DFT results

zinc-blende BAs, boron-site zinc, charge -1, no free-carrier scattering, 1e20 defects/cm³
functional: PBEsol (partly with r2SCAN force constants) + T-matrix and Boltzmann transport
remark: the same calculation in r2SCAN missed its lab check on dopants that give free carriers
average inverse relaxation time for phonon-defect scattering at 1.5 THz (force-constant change ΔK only): 0.17 ns⁻¹
average inverse relaxation time for phonon-defect scattering at 2 THz (force-constant change ΔK only): 0.61 ns⁻¹
average inverse relaxation time for phonon-defect scattering at 3 THz (force-constant change ΔK only): 5.4 ns⁻¹
average inverse relaxation time for phonon-defect scattering at 4 THz (force-constant change ΔK only): 82 ns⁻¹
average inverse relaxation time for phonon-defect scattering at 6 THz (force-constant change ΔK only): 45 ns⁻¹
average inverse relaxation time for phonon-defect scattering at 8 THz (force-constant change ΔK only): 26 ns⁻¹

the reaction Mo(NH2)Br4* → Mo(NH)Br4* + H* on Mo/N-terminated β-Mo2N(001)
functional: harmonic transition-state theory on RPBE//rev-vdW-DF2
log₁₀ of the forward rate constant kf (s⁻¹) at 200 °C: 0.3
log₁₀ of the forward rate constant kf (s⁻¹) at 300 °C: 2.5
log₁₀ of the forward rate constant kf (s⁻¹) at 400 °C: 4.1
log10(k_rev/s⁻¹) at 300 °C, per site at unit coverages: 1.4

hydrogenated amorphous carbon (a-C:H) with 36% H (modelled as C96H54), one HF molecule, at one cell's bottleneck, in a ring of 27 C atoms, centred 1.53 Å from the nearest atom of the undisturbed glass, closest contact H to H 1.69 Å
functional: transition-state theory on r2SCAN+rVV10
remark: not checked against measurements; the glass is a bond-switching model; uncertain by an order of magnitude or more; a real film may be far more permeable
log10(P in mol/m/s/Pa) for the given cell, dilute-gas regime, 200 °C: -22.0
log10(P in mol/m/s/Pa) for the given cell, dilute-gas regime, 400 °C: -19.8

OH-terminated amorphous HfO2 (6.7 OH nm⁻²), reaction O-H* + HfCp(NMe2)3 → O-Hf(C5H5)(NMe2)2* + HNMe2 (HfCp(NMe2)3 = (cyclopentadienyl)tris(dimethylamido)hafnium) at a full inhibitor layer of benzenethiol (bound by PhSH + OH* → C6H5S* + H2O; 4.2 per nm²), less one molecule per cell,, 1.19 nm² cell
functional: r2SCAN+rVV10
remark: not checked against measurements; a surface atom is drawn up, over an unknown barrier; from a constrained structure, not a true saddle; one patch of a glass that a learned potential made; the true top may be higher
ETS − E(separated reactants): 0.04 eV
barrier height measured from the adsorbed state: 0.94 eV
inhibitor-induced shift in transition-state energy (inhibited minus uninhibited surface, each at its best site): 1.77 eV